First-principles data

ordered Sn₀.₅Ge₀.₅S₀.₂₅Se₁.₇₅ [No. 8], under uniaxial strain of +3% in the [001] direction, other dimensions fixed by PBE+D3(BJ) -> strain energy 6.996 meV atom⁻¹, uniaxial tensile stress (negative in compression) 3.190 GPa
InAl3P2As2 [Pmm2], -1.5% biaxial strain in the (010) plane by GFN1-xTB (tight binding) -> strain energy 3.438 meV atom⁻¹, mean in-plane stress σ∥ (positive = tensile) -1.655 GPa
CsY2CAs [P4mm], +0.5% biaxial strain in the (001) plane by PET-MAD-S 1.6 (machine-learned potential) -> strain energy 0.552 meV atom⁻¹, mean in-plane stress σ∥ (positive = tensile) 0.505 GPa
AgCu intermetallic [No. 123], uniaxially strained by -1.5% along [001] by r2SCAN (remark: doubtful: the k-mesh, or the interpolation on it, may be too coarse) -> strain energy 0.931 meV atom⁻¹, uniaxial tensile stress (negative in compression) -0.902 GPa
RbO4Cl [F-43m], +2.4% biaxial strain in the (001) plane by PBE -> strain energy 0.974 meV atom⁻¹, mean in-plane stress σ∥ (positive = tensile) 0.403 GPa
InFe3O6 [R3], +2% biaxial strain in the (0001) plane, other dimensions held by SevenNet-l3i5 (machine-learned potential) -> strain energy 12.12 meV atom⁻¹, mean in-plane stress σ∥ (positive = tensile) 8.405 GPa
calcium zinc phosphide (CaZn₂P₂) [No. 164], biaxially strained by -1.5% in the (101̄0) plane by MACE-MPA-0+D3(BJ) (machine-learned potential) -> strain energy 4.070 meV atom⁻¹, mean in-plane stress σ∥ (positive = tensile) -2.381 GPa
indium copper oxide (In₃Cu₅O₄) [No. 5], biaxially strained by +1.5% in the (100) plane by PBE -> strain energy 0.483 meV atom⁻¹, mean in-plane stress σ∥ (positive = tensile) 0.460 GPa
ruthenium nickel silicide (RuNiSi₂) [No. 4], +2% biaxial strain in (001), no Poisson relaxation by PBEsol -> strain energy 14.24 meV atom⁻¹, mean in-plane stress σ∥ (positive = tensile) 9.207 GPa
scandium lead tantalum oxide (ScPb₂TaO₆) [No. 38], biaxially strained by -2% in the (001) plane by r2SCAN -> strain energy 9.923 meV atom⁻¹, mean in-plane stress σ∥ (positive = tensile) -5.894 GPa
ordered In₀.₂₅Ga₀.₅Sc₀.₂₅N [No. 156], uniaxially strained by -0.5% along [0001] by CHGNet 0.3.0 (machine-learned potential) -> strain energy 0.194 meV atom⁻¹, uniaxial tensile stress (negative in compression) -0.872 GPa
monoclinic WO₃ [No. 14], +3.6% [100]/[010] shear strain by PET-MAD-S 1.6 (machine-learned potential) -> strain energy 2.207 meV atom⁻¹, shear stress τ 1.585 GPa